Calculations on In3AlP4 in P-43m with HSEsol, of the electrons alone, at long wavelengths yield a double refraction of 0.000 and a refractive index n of 2.935.

Calculations on In4GeSe4 in Pa-3 with r2SCAN, of the electrons alone, at long wavelengths yield a double refraction of 0.000 and a refractive index n of 2.989.

Calculations on Cu3TaTe3S in R3m with HSEsol, of the electrons alone, at long wavelengths yield a double refraction of 0.124 and a refractive index n of 2.683.

With HSE06, of the electrons alone, at long wavelengths, we obtain for corundum-type Mg4Ta2O9 in P-3c1 a double refraction of 0.020 and a refractive index n of 1.862.

Calculations on VSb2O5 in Pnma with PBEsol+U, on the structure from r2SCAN+U, of the electrons alone, at long wavelengths yield a double refraction of 0.138 and a refractive index n of 2.226.

Calculations on Ba4Hf3O10 in I4/mmm with r2SCAN, of the electrons alone, at long wavelengths yield a double refraction of 0.008 and a refractive index n of 2.051.

With r2SCAN0, of the electrons alone, at long wavelengths, we obtain for calcium ferrite-type MgAl2O4 in Pnma a double refraction of 0.011 and a refractive index n of 1.717. In experiments on MgAl2O4 (spinel, Fd-3m), the refractive index is 1.72 (visible light).

Calculations on Ba2Mg3F10 in C2/m with r2SCAN, of the electrons alone, at long wavelengths yield a double refraction of 0.012 and a refractive index n of 1.496.

With r2SCAN0, of the electrons alone, at long wavelengths, we obtain for antifluorite sodium oxide a double refraction of 0.000 and a refractive index n of 1.594.

With HSE06, of the electrons alone, at long wavelengths, we obtain for tin niobate in C2/c a double refraction of 0.241 and a refractive index n of 2.375.

Calculations on ZnAlAsS in R3m with r2SCANh, of the electrons alone, at long wavelengths yield a double refraction of 0.015 and a refractive index n of 2.545.

Calculations on BaLu2O4 in Pnma with PBE0, of the electrons alone, at long wavelengths yield a double refraction of 0.027 and a refractive index n of 1.962.